Q: What does DFT-PBEsol give for the (11-20) surface of Ba2H3I (P-3m1) (8.9 Å film)?
A: The electron affinity (EA) is 1.29 eV.

Q: What does HSEsol give for a (010)-oriented monoclinic Ag$_{2}$GeS$_{3}$ surface (Cc) (6.0 Å thick)?
A: The electron affinity (EA) is 4.49 eV.

Task: estimate the DFT-HSE06 result for a 2D slab of HfSSe.
Answer: electron affinity (EA) 4.93 eV

Task: estimate the HISS result for a (010)-oriented monoclinic CuBSSe surface (Cc) (10.8 Å thick).
Answer: electron affinity (EA) 3.58 eV